Calculations on Lu2RuNi3 in R-3m, rhombohedral (-2.4% biaxial strain in the (10-10) plane) with PET-OMat-S (machine-learned potential) yield an energy relative to the unstrained cell of 13.14 meV/atom and a mean in-plane stress, positive in tension of -5.911 GPa.

Calculations on boron monoselenide in R-3m, rhombohedral (-0.8% biaxial strain in the (0001) plane) with PET-MAD-S 1.6+D3(BJ) (machine-learned potential) yield an energy relative to the unstrained cell of 1.751 meV/atom and a mean in-plane stress, positive in tension of -2.208 GPa.

With DFT-PBEsol, we obtain for BaSnF6 in R-3m (+1% uniaxial strain along [11-20]) an energy relative to the unstrained cell of 0.276 meV/atom and a uniaxial stress, positive in tension of 0.584 GPa.

Calculations on Na2Pd3O4 in Immm, orthorhombic (+2% uniaxial strain along [001]) with DFT-PBEsol yield an energy relative to the unstrained cell of 1.509 meV/atom and a uniaxial stress, positive in tension of 1.945 GPa.

Calculations on Mg2Zn2SeTe3 in P-4m2, tetragonal (+0.75% shear strain between [100] and [001]) with DFT-PBEsol yield an energy relative to the unstrained cell of 0.092 meV/atom and a shear stress of 0.142 GPa.

Calculations on MgGa2GeN4 in I-42m, tetragonal (-1.5% uniaxial strain along [001], other dimensions held) with DFT-PBEsol yield an energy relative to the unstrained cell of 1.970 meV/atom and a uniaxial stress, positive in tension of -3.452 GPa.

With HSE06+D3(BJ), we obtain for tetradymite-type Sb2SeTe2 in R-3m (+6.75% shear strain between [1-100] and [0001]) an energy relative to the unstrained cell of 10.85 meV/atom and a shear stress of 1.355 GPa.

With DFT-PBEsol, we obtain for Cs2HgClBr3 in Immm, orthorhombic (+0.5% biaxial strain in the (100) plane) an energy relative to the unstrained cell of 0.189 meV/atom and a mean in-plane stress, positive in tension of 0.160 GPa.

With EAM (force field), we obtain for L10 NiFe in P4/mmm, tetragonal (+1% biaxial strain in the (110) plane) an energy relative to the unstrained cell of 2.928 meV/atom and a mean in-plane stress, positive in tension of 4.244 GPa.

Calculations on Sc4Au3In in R-3m (+2% biaxial strain in the (10-10) plane, other dimensions held) with PET-OMat-S (machine-learned potential) yield an energy relative to the unstrained cell of 9.713 meV/atom and a mean in-plane stress, positive in tension of 3.612 GPa.

Calculations on Ti6SeO5 in P-62m, hexagonal (+1% biaxial strain in the (10-10) plane) with DFT-r2SCAN yield an energy relative to the unstrained cell of 2.904 meV/atom and a mean in-plane stress, positive in tension of 4.264 GPa.

With vdW-DF2, we obtain for In4P2AsSb in P3m1, trigonal (-1% biaxial strain in the (0001) plane) an energy relative to the unstrained cell of 1.806 meV/atom and a mean in-plane stress, positive in tension of -0.895 GPa.

With DFT-r2SCAN, we obtain for ordered Ga0.8Al0.2Sb in Imm2, orthorhombic (+4.5% shear strain between [001] and [010]) an energy relative to the unstrained cell of 7.861 meV/atom and a shear stress of 1.930 GPa.

Calculations on SnGe5S2Te4 in Cm, monoclinic (-2% uniaxial strain along [100]) with PET-MAD-S 1.6 (machine-learned potential) (remark: doubtful: the cells may differ in a second way, such as a distortion that only some of them made, so their differences needn't come from the stated change) yield an energy relative to the unstrained cell of -0.590 meV/atom and a uniaxial stress, positive in tension of 2.068 GPa.

With PET-OMat-S+D3(BJ) (machine-learned potential), we obtain for Cu2ZnSiSSe3 in Cm, monoclinic (-0.8% biaxial strain in the (001) plane) an energy relative to the unstrained cell of 0.677 meV/atom and a mean in-plane stress, positive in tension of -0.699 GPa.

With PET-OMat-S+D3(BJ) (machine-learned potential), we obtain for NaAlSe2 in C2/c, monoclinic (+1.6% biaxial strain in the (001) plane) (remark: doubtful: it relaxed to a cell whose proportions differ from the given one's by over 8%) an energy relative to the unstrained cell of 2.000 meV/atom and a mean in-plane stress, positive in tension of 0.780 GPa.

With GFN1-xTB (tight binding), we obtain for alpha-titanium in P6_3/mmc, hexagonal (+1.5% shear strain between [11-20] and [1-100]) an energy relative to the unstrained cell of 0.796 meV/atom and a shear stress of 0.936 GPa.

Calculations on Lu2CrO6 in I-42m, tetragonal (+1.5% shear strain between [110] and [001]) with DFT-PBEsol yield an energy relative to the unstrained cell of 0.225 meV/atom and a shear stress of 0.377 GPa.

With DFT-r2SCAN, we obtain for ordered Ga0.5Al0.5N in Pmn2_1, orthorhombic (-4.5% biaxial strain in the (001) plane) an energy relative to the unstrained cell of 72.45 meV/atom and a mean in-plane stress, positive in tension of -24.96 GPa.

Calculations on Al2B4N3P3 in C222, orthorhombic (+1.5% uniaxial strain along [100]) with DFT-PBEsol yield an energy relative to the unstrained cell of 2.411 meV/atom and a uniaxial stress, positive in tension of 5.222 GPa.

Calculations on La2Mn2O3Te2 in I4/mmm, tetragonal (-2.4% biaxial strain in the (100) plane) with DFT-r2SCAN yield an energy relative to the unstrained cell of 9.659 meV/atom and a mean in-plane stress, positive in tension of -3.301 GPa.

Calculations on CdBe4S2Se3 in Imm2, orthorhombic (-3% uniaxial strain along [010]) with DFT (LDA) yield an energy relative to the unstrained cell of 6.454 meV/atom and a uniaxial stress, positive in tension of -4.004 GPa.

With DFT-r2SCAN, we obtain for Cs2SrCdCl6 in Fm-3m (-0.8% biaxial strain in the (110) plane) an energy relative to the unstrained cell of 0.617 meV/atom and a mean in-plane stress, positive in tension of -0.385 GPa.

With Tersoff (force field), we obtain for zinc-blende SiGe in F-43m (+1.5% uniaxial strain along [110]) an energy relative to the unstrained cell of 2.168 meV/atom and a uniaxial stress, positive in tension of 2.183 GPa.

Calculations on In3Al2PSb4 in R3m, rhombohedral (+1% biaxial strain in the (0001) plane) with optB88-vdW yield an energy relative to the unstrained cell of 1.907 meV/atom and a mean in-plane stress, positive in tension of 0.915 GPa.

Calculations on Ti3Mo2Si2C7 in R3m, rhombohedral (-2.25% biaxial strain in the (0001) plane) with r2SCAN+rVV10 yield an energy relative to the unstrained cell of 13.47 meV/atom and a mean in-plane stress, positive in tension of -8.389 GPa.

With GFN1-xTB (tight binding), we obtain for metallic rhodium in P6_3/mmc, hexagonal (-2% biaxial strain in the (0001) plane) an energy relative to the unstrained cell of 10.79 meV/atom and a mean in-plane stress, positive in tension of -7.176 GPa.

With PET-MAD-S 1.6 (machine-learned potential), we obtain for Sc2InAlN4 in R-3m, rhombohedral (+1% uniaxial strain along [0001]) an energy relative to the unstrained cell of 1.423 meV/atom and a uniaxial stress, positive in tension of 4.137 GPa.

With DFT (LDA), we obtain for zinc-blende CdS in F-43m (+2.25% shear strain between [001] and [110]) an energy relative to the unstrained cell of 1.043 meV/atom and a shear stress of 0.609 GPa.

With LAK, we obtain for Al3NPAs in Imm2, orthorhombic (+0.5% uniaxial strain along [010]) an energy relative to the unstrained cell of 0.208 meV/atom and a uniaxial stress, positive in tension of 0.809 GPa.

With SevenNet-0 (machine-learned potential), we obtain for Ga2AlN3 in I-4m2, tetragonal (-2.25% biaxial strain in the (110) plane, other dimensions held) an energy relative to the unstrained cell of 15.30 meV/atom and a mean in-plane stress, positive in tension of -10.03 GPa.

With DFT (LDA), we obtain for ordered In0.75Al0.25As in P3m1, trigonal (+0.75% biaxial strain in the (0001) plane) an energy relative to the unstrained cell of 1.196 meV/atom and a mean in-plane stress, positive in tension of 0.987 GPa.